First-principles data

lithium hafnate (Li2HfO3) (No. 15); r²SCAN; net magnetic moment μ: 0.0 μB/atom
Zn3O(Se2)(TeO3) (No. 198); r2SCAN+rVV10; net magnetic moment μ: 0.0 μB/atom
KBa2RuNb2O9 (No. 164); r²SCAN; net magnetic moment μ: 0.1 μB/atom
ThSn2O4 (No. 139); r2SCAN+rVV10; net magnetic moment μ: 0.0 μB/atom
Rb2PdCr2Te4 (No. 134); r2SCAN+rVV10; net magnetic moment μ: 0.7 μB/atom
CuAuTa2Se5 (No. 12); r2SCAN+rVV10; net magnetic moment μ: 0.0 μB/atom
TaMnSi2 (No. 62); r²SCAN; net magnetic moment μ: 0.0 μB/atom
Ni3GeO5 (No. 12); r2SCAN+U; net magnetic moment μ: 0.0 μB/atom
SmAlSF4 (No. 63); r2SCAN+rVV10 (remark: 4f moments left out); net magnetic moment μ: 0.0 μB/atom
BiGaO3 (No. 6); optB86b-vdW; net magnetic moment μ: 0.0 μB/atom
Ca2CuIn (No. 63); r²SCAN; net magnetic moment μ: 0.0 μB/atom
Ni2HfO4 (No. 65); r2SCAN+U; net magnetic moment μ: 0.0 μB/atom
NiAs-type nickel(II) telluride (No. 194); r²SCAN (remark: the magnetic order is undecided); net magnetic moment μ: 0.0 μB/atom
CaMnFe4O8 (No. 216); r2SCAN+U; net magnetic moment μ: 1.1 μB/atom
SrRhCuGe2 (No. 119); r2SCAN+rVV10; net magnetic moment μ: 0.0 μB/atom
NiPd2Cu (No. 139); r²SCAN; net magnetic moment μ: 0.3 μB/atom